- bare Ir(111), surface Ir atom (bonded to 9 Ir, and to O of the adsorbate; level with the adsorbate-free surface's top heavy atom; one of 2 alike) beside intact adsorbed acetylacetone (enol), coverage 0.98 per nm²: r2SCAN+rVV10 shortest Ir–Ir bond length 2.66 Å, d_max(Ir–Ir) 2.77 Å, iridium–oxygen bond distance to the adsorbate 2.36 Å